NaLiSr₄Co₁₆Al₁₂Si₄ (space group P4mm) / r2SCAN / density: 4.85 g/cc / energy relative to competing phases: 17 meV atom⁻¹ / atomization energy per atom: 4.33 eV/atom / total density of states (TDOS) at E_F: 0.33 per eV per atom
Sr₅Ca₃Nb₈Si₄O₂₈ (space group P1) / r2SCAN / density: 4.86 g/cc / energy relative to competing phases: 43 meV atom⁻¹
LaW4B4 (space group P42/n) / r2SCAN / density: 12.17 g/cc / energy relative to competing phases: 124 meV atom⁻¹ / atomization energy per atom: 6.96 eV/atom / total density of states (TDOS) at E_F: 0.51 per eV per atom
LaAc2V2N6 (space group C2/m) / r2SCAN / density: 7.99 g/cc / energy relative to competing phases: 5 meV atom⁻¹ / atomization energy per atom: 5.91 eV/atom / total density of states (TDOS) at E_F: 0.25 per eV per atom